formula & space group & system & functional & remark & surface energy [J/m²] \\
\hline
TiTl$_2$LiCl$_6$ & P$\bar{3}$m1 & (10$\bar{1}$0) facet, film thickness 17.8 Å & MS-PBEl & doubtful: it includes the strain energy of another functional's geometry & 0.03 \\
AlV$_4$C$_2$P & P$\bar{6}$m2 & (11$\bar{2}$0) facet, film thickness 7.4 Å & DFT-r2SCAN & - & 2.81 \\
Cu$_2$Nb & I4/mmm & (100) facet, film thickness 5.4 Å & DFT-PBEsol & - & 2.45 \\
Ga$_2$SiS & I$\bar{4}$2d & (110) facet, film thickness 7.8 Å & BEEF-vdW & doubtful: it includes the strain energy of another functional's geometry & 0.66 \\
In6Ga2Bi & C2/m & (010) surface, 7.0 Å film & DFT-r2SCAN & doubtful: it includes the strain energy of another functional's geometry & 0.33 \\
TiRb$_2$Cl$_4$Br$_2$ & I4/mmm & (101) facet, film thickness 11.7 Å & DFT-PBEsol & - & 0.07 \\
Mg2La3Pt2AuIn & Amm2 & (010) surface, 19.7 Å film & DFT-r2SCAN & - & 1.15 \\
Ca$_4$PBr$_5$ & C2/m & (010) facet, film thickness 8.3 Å & DFT-r2SCAN & - & 0.54 \\